| Compound | Symmetry | Case | Functional | Remark | Result |
|---|---|---|---|---|---|
| tantalum mononitride | P-62m | ε-phase structure, in tension along [2-1-10], other stresses relaxed | r2SCAN | - | transverse strain perpendicular to the loading direction and to [0001] at 15% tensile strain -4.2 %; transverse strain perpendicular to the loading direction and to [0001] at 17.5% tensile strain -4.7 %; transverse strain perpendicular to the loading direction and to [0001] at 19% tensile strain -5.0 %; transverse strain perpendicular to the loading direction and to [0001] at 19.6% tensile strain -5.1 %; transverse strain perpendicular to the loading direction and to [0001] at 20% tensile strain -5.1 %; transverse strain perpendicular to the loading direction and to [0001] at 20.6% tensile strain -5.3 % |
| amorphous solid Mo₃₆Si₂₄O₄₀ | - | melt-quenched | r2SCAN on PBEsol geometries | its elements have begun to separate, so it may depend on the cell's size; a learned potential made the glass | approximate molybdenum share of the summed partial densities of states at the Fermi energy 93 %; approximate silicon share of the summed partial densities of states at the Fermi energy 3 %; approximate oxygen share of the summed partial densities of states at the Fermi energy 5 % |
| rutile titania | - | Pt_Ti, charge -1, spin 1/2, about D2h symmetry, nucleus: Pt with 6 O at 2.02 to 2.08 Å, part of the defect and with the most spin | PBEsol on HSE06 geometries | transition-metal guests' couplings missed their lab check; the orbital term is left out, and may be large | axial hyperfine parameter b for platinum-195 (defined by A∥ = a + 2b) 143 MHz |
| N vacancy with added O near the interface of Si₃N₄ on the polar faces of GaN | - | 1.4 Å into the amorphous Si3N4 from interface 2, the N face, (000-1), of GaN against Si3N4 | TASK | one site in one model; the same calculation in HSE06 missed its lab check | (+1/-1) charge transition level above the VBM of GaN 2.17 eV |
| the fourth transition state in the aqueous cleavage of the Si-O bond of Si(C6H5)(OH)2-OSiH3 (a cluster model of a low-k film or a silane's monolayer) by HF with H3O⁺ | - | 3 further explicit waters, etchant at 1 mol/L, its parts already together, associative path; at this point: Si-O breaks | B3LYP-D4/C-PCM | - | d(Si–O) for the bond to the leaving group 2.327 Å; imaginary frequency magnitude 130 1/cm |
| a-In–Ga–Zn–O with cation ratio In:Ga:Zn = 3:2:1 | - | Ga atom (bonded to 5 O; to 4 O without the defect; 3.98 Å from the defect) at an O vacancy holding one H (charge -1; as H on metal; the missing O was bonded to 2 In, 1 Ga and 1 Zn; nearest metals Zn at 1.8 Å, Ga at 2.0 Å, In at 2.2 Å, In at 2.6 Å and In at 3.3 Å) | r2SCAN | such values missed their lab check; a learned potential made the glass; it may ionize in a larger cell; metals trap two of the electrons, and in HSE06 such forms are almost never as stable as charge +1; includes a lasting rearrangement of the glass | ⁷¹Ga C_Q 8.8 MHz; quadrupolar asymmetry parameter η_Q 0.57 |
| theta-Al2O3 | C2/m | F on O's site next to N on O's site, charge +1, spin 1/2, on the O site with 3 Al at a mean 1.83 Å and the O site with 3 Al at a mean 1.79 Å, about C1 symmetry, nucleus: Al with 4 O at 1.86 to 1.99 Å and 1 N at 1.88 Å, 1.88 Å from the atom with the most spin | PBEsol on HSE06 geometries | - | net spin within the atom's Voronoi cell 0.001 electrons |
| pristine m-HfO₂(001) | - | ordered monolayer of the alcohol C10H5F17O (R-OH → RO* + H*, R = 1H,1H,2H,2H-perfluorodecyl, H* on a surface anion), 2.53 molecules per nm², 2 per cell | rev-vdW-DF2 | this kind of calculation missed its lab check; such tilts were far too large | average cant angle of the tails, measured from the surface normal 49 deg |
| tetragonal perovskite BTO | - | Ir_Ba | HSE06 | the perfect host is probably unstable at 0 K | nearest-neighbor Ir-O distance (charge state -1) 2.04 Å; displacement of Ir from the lattice site in charge state -1 1.68 Å |
| CuAl2 | I4/mcm | O-S pair (interstitial O and interstitial S), θ phase structure, 96-site supercell, 4.47 Å apart, sharing no host neighbours, O beside 4 Al, S beside 4 Al | r2SCAN | leaves out electrons at density maxima between the atoms | O Bader charge -1.83 e; S Bader charge -1.83 e |
| a-In–Ga–Zn–O with cation ratio In:Ga:Zn = 1:4:1 | - | O atom (bonded to 2 Ga and 1 Zn; 3.36 Å from the defect) at interstitial H (charge -1; as H on metal; nearest metals In at 1.8 Å, In at 3.0 Å, Ga at 3.1 Å, Ga at 3.2 Å and Ga at 3.2 Å) | HSE06 on r2SCAN geometries | such values missed their lab check; a learned potential made the glass; usually not the lowest form at this charge; includes a lasting rearrangement of the glass | C_Q(¹⁷O) 2.33 MHz |
| HfZrO4 | Pc | Mg on Hf's site next to interstitial H, net spin 1 μB at charge 0 and 0 μB at charge -1, in a metastable form at charge 0 | HSE06 | one charge is never the lowest (negative U) | generalized coordinate change ΔQ, charge states 0/-1 3.97 amu^½ Å; maximum atomic displacement between charge states 0 and -1 0.59 Å |
| one P atom filling a single Si vacancy 0.4 Å beneath the Sc-terminated (010) facet of ScSi | - | axes c < a < b | rev-vdW-DF2 | this method missed its lab check on pure metals | reaction energy of P-for-Si substitution by PH₃ gas, with 3/2 H₂(g) and solid Si as by-products -0.87 eV |
| amorphous-phase Ta₃N₅ | - | reaction Ta-N + HCl → Ta-Cl + H-N of one molecule with one Ta-N bond, lowest found in a search over such bonds | r2SCAN on r2SCAN+rVV10 geometries | the same calculation in r2SCAN+rVV10 missed its lab check on reaction energies; a learned potential made the glass; the search is unsure in glasses with a metal; the attacked bond doesn't fully break | reaction energy ΔE referenced to the isolated molecule and the bare glass, negative if favorable -0.69 eV |
| thermal ALD of Mo on Mo(321) from Mo(PhEt)2, then H2O | - | doses: 10 Pa for 2 s then 100 Pa for 10 s, with 5 s purges, PhEt: ethylbenzene | a mean-field microkinetic model on optB88-vdW//rev-vdW-DF2 (worse than guessing on published processes) | this model missed its lab check; every site acts as a step edge in the model; the precursor already loosens a ligand as it lands; the model has no sink for the precursor's carbon, so any that stays limits growth; saturation is unsure, as dense layers rebuild the surface; self-limited growth, with solid Mo2C favoured | net areal density of Mo atoms added per cycle at 300 °C 1.9 atoms/nm² |
| a-In–Ga–Zn–O with cation ratio In:Ga:Zn = 1:3:6 | - | Zn atom (bonded to 4 O; to 5 O without the defect; 3.43 Å from the defect) at an O vacancy (charge +2; the missing O was bonded to 1 Ga and 3 Zn; nearest metals Zn at 2.2 Å, Ga at 2.3 Å, Zn at 2.5 Å, Zn at 2.6 Å and Ga at 3.1 Å) | r2SCAN | not checked against measurements; a learned potential made the glass; includes a lasting rearrangement of the glass; without the cell's charged background, about 0.2 eV higher per unit of positive charge; with the core hole its sign may differ | initial-state Zn 1s binding energy relative to the average for zinc in the defect-free film 0.25 eV; defect-induced initial-state shift in the Zn 1s binding energy of the same atom 0.08 eV |